Simulation summary

* Sr<sub>4</sub>TeSeH<sub>4</sub> [P2/m]: LDA (remark: doubtful: it includes the strain energy of another functional's geometry) energy of mixing from Sr2TeH2 and Sr2SeH2 in the I4/mmm structure 7.433 meV/atom